DFT results

According to a test of r2SCAN+U's magnetic order (no splitting calculated), α-sodium manganese dioxide (C2/m) has a HSE06-calculated average altermagnetic (AM) splitting of opposite-spin bands of 0.000 eV.
According to a study of an altermagnet's splitting in HSE06 (with r2SCAN+rVV10's k-mesh correction), Na<sub>3</sub>MnAgBi<sub>2</sub> (C2) has a HSE06-calculated average altermagnetic (AM) splitting of opposite-spin bands of 0.045 eV.
According to a test of r2SCAN+U's magnetic order (no splitting calculated), Bi2MnFeO6 (Pc) has a HSE06-calculated average altermagnetic (AM) splitting of opposite-spin bands of 0.000 eV.
At the a study of an altermagnet's splitting in HSE06 (with r2SCAN's k-mesh correction) level, LiPdF<sub>4</sub> (I4<sub>1</sub>md) shows a HSE06-calculated average altermagnetic (AM) splitting of opposite-spin bands of 0.016 eV.
At the a test of r2SCAN+U's magnetic order (no splitting calculated) level, NaGe<sub>2</sub>VO<sub>6</sub> (C2/c) shows a HSE06-calculated average altermagnetic (AM) splitting of opposite-spin bands of 0.000 eV.
According to a study of an altermagnet's splitting in HSE06 (with r2SCAN's k-mesh correction), TcCl<sub>2</sub>F<sub>2</sub> (I-42m) (remark: from a coarse k-mesh) has a HSE06-calculated average altermagnetic (AM) splitting of opposite-spin bands of 0.070 eV.
At the a test of r2SCAN+U+rVV10's magnetic order (no splitting calculated) level, CrMoBr<sub>6</sub> (P4<sub>2</sub>/m) shows a HSE06-calculated average altermagnetic (AM) splitting of opposite-spin bands of 0.000 eV.
At the a test of r2SCAN+U's magnetic order (no splitting calculated) level, La<sub>2</sub>NiTiO<sub>6</sub> (P2<sub>1</sub>/c) shows a HSE06-calculated average altermagnetic (AM) splitting of opposite-spin bands of 0.000 eV.